DFT results

amorphous Si3N4 with 4.3 NH2 and 4.3 NH per 100 Å² of surface, reaction [C2H2O2]H* + RuO4 → [C2H2O2]ORuO2(OH)* at a full inhibitor layer of acetic acid (bound by AcOH + NH2* → C2H3O2* + NH3; 4.3 per nm²), lateral cell area 1.16 nm², under 10 Pa of gas / transition-state theory on HSE06-D3(BJ)//r²SCAN+rVV10 (remark: not checked against measurements; from a constrained structure, not a true saddle; its edge-sharing tetrahedra may be unusually reactive; one patch of a glass that a learned potential made; the slab has a lower form; with estimated vibrations) / Arrhenius activation energy referenced to the adsorbed state at 250 °C 0.86 eV / log10 of the forward rate constant from the adsorbed state (s⁻¹) at 250 °C 3.1 / log10 of the backward rate constant (s⁻¹) at 250 °C -7.5 / base-10 logarithm of the reactive sticking coefficient, 250 °C -7.1
amorphous SiO2 with 4.1 OH per nm², reaction O-H* + Mo(C6H6)2 → O-Mo(C6H6)(C6H6·H)* at a full inhibitor layer of (dimethylamino)trimethylsilane (bound by SiMe3(NMe2) + H* → SiC3H9* + C2H7N; 2.8 per nm²), 1.45 nm² cell, gas at 10 Pa / transition-state theory on ωB97M-V//r²SCAN+rVV10 (remark: not checked against measurements; a spectator ligand has slipped on or left its metal; one patch of a glass that a learned potential made; the slab has a lower form; with estimated vibrations) / Arrhenius activation energy referenced to the adsorbed state at 250 °C 3.53 eV / log10 of the forward rate constant from the adsorbed state (s⁻¹) at 250 °C -22.0 / log10 of the backward rate constant (s⁻¹) at 250 °C 3.1
clean (0001) surface of ruthenium, reaction Hf(NMe2)4 → C8H23HfN4* + H* (by C-H scission; Hf(NMe2)4 = tetrakis(dimethylamido)hafnium) at a full inhibitor layer of isopropanol (bound by iPrOH → C3H7O* + ½ H2; 3.8 per nm²), less one molecule per cell,, lateral cell area 1.57 nm², under 10 Pa of gas / transition-state theory on optB88-vdW//r²SCAN+rVV10 (remark: not checked against measurements; the inhibitors move aside, over an unknown barrier; with estimated vibrations) / Arrhenius activation energy referenced to the adsorbed state at 250 °C 0.02 eV / log10 of the forward rate constant from the adsorbed state (s⁻¹) at 250 °C 13.0 / base-10 logarithm of the reactive sticking coefficient, 250 °C -5.3